Computed values

WC predicts that silver incorporated on the copper sublattice (AgCu) (site 2 of 2) in orthorhombic copper(II) tantalate [Immm, No. 71] (sublattice concentration 1/4) (remark: doubtful: the cells may be in different spin or electronic states, so their differences needn't come from the stated change) has a total magnetization of the cell of 0.028 Bohr magnetons and a maximum site-projected spin moment of 0.532 Bohr magnetons.
DFT (r2SCAN) gives titanium incorporated on the zinc sublattice (TiZn) in monoclinic zinc molybdate (sublattice concentration 1/4) a total magnetization of the cell of 2 Bohr magnetons and a maximum site-projected spin moment of 0.485 Bohr magnetons.
DFT (r2SCAN) predicts that niobium incorporated on the bismuth sublattice (NbBi) in rhombohedral BiAlO₃ (sublattice concentration 1/8) has a total magnetization of the cell of 2 Bohr magnetons.
DFT-PBEsol gives Ir substituting for Ru in RuAgF6 [P-31c] (1 in 6) a total magnetization of the cell of 17 Bohr magnetons and a maximum site-projected spin moment of 1.665 Bohr magnetons.
DFT (r2SCAN) gives a neutral manganese vacancy (VMn) in monoclinic Na₂MnNiO₄ [P2/m, No. 10] (simulation box of 32 atoms) a total magnetization of the cell of 13 Bohr magnetons and a maximum site-projected spin moment of 2.852 Bohr magnetons.
GAM predicts that sulfur incorporated on the nitrogen sublattice (SN) (site 2 of 5) in monoclinic CsSrN₉ [C2/c, No. 15] (sublattice concentration 1/36) has a total magnetization of the cell of 1 Bohr magnetons and a maximum site-projected spin moment of 0.312 Bohr magnetons.
r2SCAN+D3(BJ)-ATM predicts that As substituting for Se (site 4 of 5) in Hf2Zr2S3Se5 [P1] (1 in 10) (remark: doubtful) has a total magnetization of the cell of 0.330 Bohr magnetons and a maximum site-projected spin moment of 0.082 Bohr magnetons.
DFT-PBEsol predicts that a neutral indium vacancy (VIn) (site 1 of 5) in monoclinic ordered In₀.₆₂₅Al₀.₃₇₅Sb [Cm, No. 8] (simulation box of 48 atoms) (remark: doubtful: the moment doesn't fit the electron count, so bands are partly filled on this k-mesh) has a total magnetization of the cell of 0.693 Bohr magnetons and a maximum site-projected spin moment of 0.064 Bohr magnetons.
r2SCAN+rVV10 predicts that bromine incorporated on the selenium sublattice (BrSe) in a sheet of SnZnSSe (25% Br doping) has a total magnetization of the cell of 1 Bohr magnetons and a maximum site-projected spin moment of 0.156 Bohr magnetons.
DFT-PBEsol gives molybdenum incorporated on the silver sublattice (MoAg) in trigonal silver aluminium sulfide [P3m1, No. 156] (sublattice concentration 1/9) a total magnetization of the cell of 5 Bohr magnetons and a maximum site-projected spin moment of 2.655 Bohr magnetons.
RS-DDH gives gold incorporated on the silicon sublattice (AuSi) in α-cristobalite silica (25% Au doping) a total magnetization of the cell of 1 Bohr magnetons.
r2SCAN+D3(BJ)-ATM gives a neutral aluminum vacancy (VAl) (site 1 of 2) in rhombohedral ZnAl₂SnO₆ [R3, No. 146] (simulation box of 40 atoms) a total magnetization of the cell of 3 Bohr magnetons and a maximum site-projected spin moment of 0.463 Bohr magnetons.
rev-vdW-DF2 gives bismuth incorporated on the selenium sublattice (BiSe) in hexagonal WSSe [P6̄m2, No. 187] (12.5% Bi doping) (remark: doubtful: the moment doesn't fit the electron count, so bands are partly filled on this k-mesh) a total magnetization of the cell of 0.744 Bohr magnetons and a maximum site-projected spin moment of 0.106 Bohr magnetons.
DFT-PBEsol gives manganese incorporated on the copper sublattice (MnCu) in tetragonal SrCuF₄ [I4/mcm, No. 140] (sublattice concentration 1/4) (remark: doubtful: the moment doesn't fit the electron count, so bands are partly filled on this k-mesh) a total magnetization of the cell of 6.98 Bohr magnetons and a maximum site-projected spin moment of 3.771 Bohr magnetons.
DFT (LDA) predicts that a neutral Cs vacancy in Cs2V5O13 [I4mm] (40-atom cell) has a total magnetization of the cell of 1 Bohr magnetons and a maximum site-projected spin moment of 0.323 Bohr magnetons.
SOGGA gives Ga substituting for Zn in Sr2MnZnO2S2 [Cm] (1 in 4) (remark: doubtful) a total magnetization of the cell of 0.044 Bohr magnetons and a maximum site-projected spin moment of 4.066 Bohr magnetons.
DFT (r2SCAN) gives Fe substituting for Si in high-pressure clinoenstatite (MgSiO3) [C2/c] (12.5% Fe) a total magnetization of the cell of 4 Bohr magnetons and a maximum site-projected spin moment of 3.042 Bohr magnetons.
r2SCAN+rVV10 predicts that a neutral P interstitial in Al5P4Sb [I-4] (40-atom cell) has a total magnetization of the cell of 1 Bohr magnetons and a maximum site-projected spin moment of 0.271 Bohr magnetons.
DFT (r2SCAN) gives silicon incorporated on the antimony sublattice (SiSb) in triclinic Cs₂SbSnH [P1̄, No. 2] (sublattice concentration 1/6) a total magnetization of the cell of 1 Bohr magnetons and a maximum site-projected spin moment of 0.179 Bohr magnetons.
DFT (r2SCAN) gives nickel incorporated on the chromium sublattice (NiCr) in cubic NaCaCrH₆ [F4̄3m, No. 216] (sublattice concentration 1/4) (remark: doubtful: the moment doesn't fit the electron count, so bands are partly filled on this k-mesh) a total magnetization of the cell of 9.401 Bohr magnetons and a maximum site-projected spin moment of 2.177 Bohr magnetons.
DFT (r2SCAN) predicts that scandium incorporated on the tantalum sublattice (ScTa) in tetragonal zinc tantalate [P4₂/mnm, No. 136] (sublattice concentration 1/8) has a total magnetization of the cell of 1.922 Bohr magnetons and a maximum site-projected spin moment of 0.187 Bohr magnetons.
WC gives B substituting for Zn (site 2 of 3) in CdZnSSe [Pmm2, orthorhombic] (1 of 6 replaced) (remark: doubtful: the k-mesh, or the interpolation on it, may be too coarse) a total magnetization of the cell of 0.465 Bohr magnetons and a maximum site-projected spin moment of 0.138 Bohr magnetons.
rev-vdW-DF2+U gives indium incorporated on the silicon sublattice (InSi) in monoclinic SiWO₅ [C2/c, No. 15] (sublattice concentration 1/4) a total magnetization of the cell of 1 Bohr magnetons and a maximum site-projected spin moment of 0.104 Bohr magnetons.
DFT (LDA) predicts that aluminum incorporated on the silicon sublattice (AlSi) in orthorhombic lithium metasilicate [Cmc2₁, No. 36] (sublattice concentration 1/6) has a total magnetization of the cell of 1 Bohr magnetons and a maximum site-projected spin moment of 0.361 Bohr magnetons.